HSE06 on r²SCAN geometries run on a-InGaZnO4 (low density, 5.24 g/cc), In atom (bonded to 5 O at 2.06 to 2.25 Å), no defects, quench #7 (remark: such values missed their lab check, which had only other elements; a learned potential made the glass) finished: ¹¹⁵In nuclear quadrupole coupling constant (C_Q) = 195 MHz
r2SCAN meta-GGA run on amorphous In-Ga-Zn oxide (In:Ga:Zn = 4:2:3), In atom (bonded to 5 O; to 6 O without the defect; 2.19 Å from the defect) at an O vacancy (charge 0; the missing O was bonded to 3 In and 1 Zn; nearest metals In at 1.9 Å, In at 2.2 Å, Zn at 2.3 Å, In at 2.3 Å and Zn at 3.2 Å) (remark: such values missed their lab check, which had only other elements; a learned potential made the glass; it may ionize in a larger cell) finished: ¹¹⁵In nuclear quadrupole coupling constant (C_Q) = 276 MHz, electric field gradient asymmetry parameter = 0.87
LAK on r²SCAN geometries run on amorphous form of In2O3, In atom (bonded to 5 O; 3.54 Å from the defect) at interstitial H (charge -1; as a hydroxyl; nearest metals In at 2.6 Å, In at 2.7 Å, In at 2.7 Å, In at 3.2 Å and In at 3.2 Å) (remark: such values missed their lab check, which had only other elements; a learned potential made the glass; it may ionize in a larger cell; metals trap two of the electrons, and in HSE06 such forms are almost never as stable as charge +1; includes a lasting rearrangement of the glass) finished: ¹¹⁵In nuclear quadrupole coupling constant (C_Q) = 302 MHz
HSE06 on r²SCAN geometries run on amorphous oxide with a metal composition of In:Ga:Zn = 3:1:1, In atom (bonded to 5 O; 3.62 Å from the defect) at an O vacancy (charge 0; the missing O was bonded to 3 In; nearest metals In at 1.7 Å, In at 2.0 Å, In at 2.6 Å, Zn at 3.3 Å and In at 3.6 Å) (remark: such values missed their lab check, which had only other elements; a learned potential made the glass) finished: ¹¹⁵In nuclear quadrupole coupling constant (C_Q) = -285 MHz
HSE06 on r²SCAN geometries run on amorphous oxide with a metal composition of In:Ga:Zn = 2:1:1, In atom (neighbours O at 2.05, 2.06, 2.25 and 2.47 Å; H at 1.79 Å; nearest metal In at 3.05 Å; 1.79 Å from the defect) at an O vacancy holding two H (charge 0; as two H on metals; the missing O was bonded to 4 In; nearest metals In at 1.9 Å, In at 2.4 Å, In at 2.6 Å, In at 3.5 Å and In at 3.6 Å) (remark: such values missed their lab check, which had only other elements; a learned potential made the glass; includes a lasting rearrangement of the glass) finished: ¹¹⁵In nuclear quadrupole coupling constant (C_Q) = -334 MHz, electric field gradient asymmetry parameter = 0.87